beta-silicon nitride in P6_3/m, No. 176, V_{N}-H_{i} associate, charge -1, spin 1/2, on the N site with 3 Si at a mean 1.74 Å, about C1 symmetry, nucleus: Si with 3 N at 1.79 to 1.82 Å, 2.79 Å from the atom with the most spin / PBEsol on HSE06 geometries (remark: this charge is never the stable one; the isotropic part lacks core polarization) / ²⁹Si Fermi contact term 11.0 MHz / anisotropic ²⁹Si hyperfine constant b (A∥ = a + 2b) -10.4 MHz